DFT results

When Mg<sub>2</sub>Cd<sub>2</sub>P<sub>2</sub>BrCl (C2) (+1% [010] uniaxial strain) is calculated with PET-OMAD-S (machine-learned potential), the V/N is 27 Å³ per atom.

When CdZnTe<sub>2</sub> (P3m1) (+1% (0001) biaxial strain) is calculated with GGA-PBE, the V/N is 33 Å³ per atom.

When Y<sub>4</sub>P<sub>2</sub>S<sub>3</sub> (P-6m2) is calculated with MACE-MPA-0 (machine-learned potential), the polycrystalline shear modulus in the Voigt-Reuss-Hill approximation is 25.17 GPa, the modulus of elasticity (Hill average) is 67.39 GPa, the elastic stiffness coefficient c<sub>11</sub> is 115.5 GPa, the elastic stiffness coefficient c<sub>12</sub> is 66.02 GPa, the elastic stiffness coefficient c<sub>13</sub> is 37.09 GPa and the elastic stiffness coefficient c<sub>33</sub> is 118.3 GPa.

When Fe<sub>4</sub>Co<sub>3</sub>Ni (P4/mmm) (+1.5% strain along [110], no Poisson relaxation) is calculated with WC, the electronic DOS in a window of about ±0.2 eV centered on the Fermi energy is 1.057 states/eV per atom, the spin polarization around the Fermi energy is -71.40 % and the highest spin magnetic moment among all atomic sites is 2.802 μB.

We ran GGA-PBE on TiMoS3Se (P3m1) (remark: doubtful) and found that its electronic DOS in a window of about ±0.2 eV centered on the Fermi energy is 0.187 states/eV per atom.

When IrCo<sub>3</sub> (Pm-3m) (same cell size and shape as TaCo<sub>3</sub>) is calculated with GGA-PBEsol, the lowest q = 0 optical phonon frequency ν<sub>opt</sub> (minus sign if imaginary) is 139.5 cm-1.

When alpha-cristobalite-like carbon dioxide (P4<sub>1</sub>2<sub>1</sub>2) is calculated with PBEsol+D3, the electron effective mass is 1.21 m₀.

When In<sub>3</sub>AlAs<sub>4</sub> (Cm) (ordered, space group Cm, 46% unlike pairs) is calculated with PET-OMat-S (machine-learned potential), the V/N is 28 Å³ per atom.